formula; space group; theory; colour parameter L*; redness (a*); b* coordinate in CIELAB colour space; C*
CsIr2As2; I4/mmm; r2SCAN; 67; -5; -3; 5